Computed values

[transition-state theory on r2SCAN+rVV10] a-SiO2 (4.1 OH/nm²), reaction OH* + BuPO3H2 → O2P(OH)Bu* + H2O (BuPO3H2 = butylphosphonic acid), 1.45 nm² cell, gas at 10 Pa (remark: not checked against measurements; one patch of a glass that a learned potential made; the slab has a lower form): E_a for desorption of the gaseous product (Arrhenius, 250 °C) = 0.36 eV, lg(A/s⁻¹), desorption of the gaseous product, T = 250 °C = 15.6, log10 of the desorption rate constant of the gaseous product in s⁻¹ at 250 °C = 12.2
[transition-state theory on rev-vdW-DF2//r2SCAN+rVV10] amorphous Si3N4 with 4.3 NH2 and 4.3 NH per nm², carrying the product of Ru(tmm)(CO)3 → Ru(tmm)(CO)2* + CO, reaction Ru(tmm)(CO)2* + H2 → Ru(tmm)(CO)2(H2) (which leaves the surface), 1.16 nm² cell, gas at 10 Pa (remark: not checked against measurements; its edge-sharing tetrahedra may be unusually reactive; one patch of a glass that a learned potential made; the slab has a lower form): E_a for desorption of the gaseous product (Arrhenius, 250 °C) = 0.50 eV, log10 of the desorption rate constant of the gaseous product in s⁻¹ at 250 °C = 13.0
[transition-state theory on rev-vdW-DF2//r2SCAN+rVV10] a-HfO2 (6.7 OH/nm²), reaction [C6H5S]* + HfCl4 → Cl* + [C6H5S]HfCl3 at a full inhibitor layer of benzenethiol (bound by PhSH + OH* → C6H5S* + H2O; 4.2 per nm²), less one molecule per cell,, 1.19 nm² cell, gas at 10 Pa (remark: not checked against measurements; in the adsorbed product the ligand only bridges to the surface; one patch of a glass that a learned potential made; with estimated vibrations): E_a for desorption of the gaseous product (Arrhenius, 250 °C) = 0.78 eV, log10 of the desorption rate constant of the gaseous product in s⁻¹ at 250 °C = 12.5
[transition-state theory on ωB97M-V//r2SCAN+rVV10] a-Al2O3 (7.2 OH/nm²), reaction O-H* + Hf(MeCp)2Me2 → O-Hf(MeCp)2Me* + CH4 (Hf(MeCp)2Me2 = dimethylbis(methylcyclopentadienyl)hafnium), 2.22 nm² cell, gas at 10 Pa (remark: not checked against measurements; one patch of a glass that a learned potential made; the slab has a lower form): E_a for desorption of the gaseous product (Arrhenius, 250 °C) = 0.16 eV, log10 of the desorption rate constant of the gaseous product in s⁻¹ at 250 °C = 12.0